Calculated properties

formula & space group & case & functional & result \\
\hline
hexagonal C6N6O3 & P63/m & at a pressure of 2 GPa & r2SCAN & theoretical direct band gap 2.385 eV \\
cubic GaPtZrLi & F-43m & - & optB88-vdW & theoretical direct band gap 1.671 eV \\
tetragonal SnSi2 & I-4m2 & (001) plane strained biaxially by +2% & HSE06 & theoretical direct band gap 0.761 eV \\
tetragonal Al2MgGeN4 & I-42m & - & B3LYP & theoretical direct band gap 5.231 eV \\
tetragonal InBa3O4F & I4/mcm & - & PBEsol & theoretical direct band gap 3.245 eV \\
rhombohedral LaKTe2 & R3m & - & PBE0 & theoretical direct band gap 3.555 eV \\
monoclinic Ag3As11 & Cm & (001) plane strained biaxially by +1% & HSE06 & theoretical direct band gap 1.297 eV; strain energy Es 1.131 meV atom⁻¹ \\
rhombohedral Ga2In2P3As & R3m & - & HISS & theoretical direct band gap 1.538 eV \\
rhombohedral Al2Ga3PAs4 & R3m & - & HSE06 & theoretical direct band gap 1.900 eV; harmonic average of the effective mass of holes over crystal directions 0.196 m_0 \\
K2CaCl4 & C2/m & - & GW (G0W0@r²SCAN) & theoretical direct band gap 8.170 eV \\
trigonal GaNbF6 & P312 & - & PBEsol & theoretical direct band gap 3.315 eV \\
rhombohedral Ga4InP3As2 & R3m & uniaxially strained by +0.5% along [11-20] & HSE06 & theoretical direct band gap 1.565 eV; strain energy Es 0.214 meV atom⁻¹; longitudinal stress in uniaxial tension (+) or compression (−) 0.609 GPa \\
monoclinic ZnMg3S3Te & Pm & - & PBEsol & theoretical direct band gap 1.965 eV \\
trigonal InBaP & P3m1 & - & HSE06 & theoretical direct band gap 0.795 eV \\
tetragonal Na5PS & P4/mmm & - & SOGGA & theoretical direct band gap 0.740 eV \\
orthorhombic GaNaSeTe & I212121 & - & SCAN+rVV10 & theoretical direct band gap 2.029 eV \\